Simulation summary

HSE06 run on Cd2Zn3Te5 [I-4m2] finished: computed Eg^dir = 1.842 eV [lab value: Cd0.4Zn0.6Te (alloy, zinc blende, F-43m): optical gap = 1.7 eV (film, direct; thermally evaporated, annealed at 400 C in Ar, UV-VIS-NIR spectroscopy)]
HSE06 run on InAl4AsSb4 [R3m], -0.75% uniaxial strain along [11-20] finished: computed Eg^dir = 0.506 eV